When Gd-doped m-HfO₂ (P21/c), 6.25 cat% Gd, with 1.56% compensating O vacancies (clamped to the polar phase's (001) plane at -1% biaxial strain, in its own lowest orientation, one quasi-random Hf30Gd2O63 cell) is calculated with r2SCAN+rVV10, the mean Gd charge state from Bader partitioning, positive for electron loss is 2.19 e, the mean Hf charge state from Bader partitioning, positive for electron loss is 2.71 e and the mean O charge state from Bader partitioning, positive for electron loss is -1.36 e.
When monoclinic (P21/c) ZrO2 with Gd on 6.25% of the cation sites and compensating vacancies on 1.56% of the O sites (clamped to the polar phase's (111) plane at +3% biaxial strain, in its own lowest orientation, one quasi-random Zr30Gd2O63 cell) is calculated with r2SCAN+rVV10, the mean Gd charge state from Bader partitioning, positive for electron loss is 2.20 e, the mean Zr charge state from Bader partitioning, positive for electron loss is 2.68 e and the mean O charge state from Bader partitioning, positive for electron loss is -1.34 e.